First-principles data

Calculations on gaseous BiCl3 with PBE0-D3(BJ) yield a μ of 3.77 D, an energy of the highest-lying occupied molecular orbital of -8.81 eV, a computed HOMO-LUMO energy gap of 6.51 eV, a zero-point energy (ZPE) of 8.0 kJ mol⁻¹, a standard absolute molar entropy, 298 K of 348 J/(mol K) and a strongest IR band position (harmonic) of 329 cm-1.